Q: What does GAM give for Te substituting for Se in a sheet of Ni2SeS3 (1 in 6) (remark: doubtful)?
A: The ionization potential is 5.17 eV.

Task: estimate the LDA result for a sheet of SiC.
Answer: ionization potential 5.27 eV

Q: What does EV93 give for a (100)-oriented surface of tetragonal LaPdGeN [P4/nmm] (3.9 Å film)?
A: The ionization potential is 2.50 eV.

Q: What does HSE06+D3(BJ) give for an atomically thin sheet of monoclinic ZrPtSe2Te2 [Cm] (2 layers) (remark: doubtful)?
A: The ionization potential is 5.31 eV.

Q: What does HISS give for a (001) surface slab of RbNaCdO2 (about 7 Å thick (on the ordered crystal's own axes))?
A: The ionization potential is 4.89 eV.

Task: estimate the HSE06 result for a (110)-oriented surface of monoclinic RbHgF2Br [P21/m] (15.6 Å film).
Answer: ionization potential 7.67 eV

Task: estimate the HSEsol result for a (010)-oriented surface of orthorhombic ordered Ba0.5Ca0.5O [Pnma] (5.5 Å film).
Answer: ionization potential 3.38 eV

Task: estimate the r²SCAN result for a (11-20)-oriented surface of rhombohedral KRhF6 [R-3] (11.2 Å film).
Answer: ionization potential 8.15 eV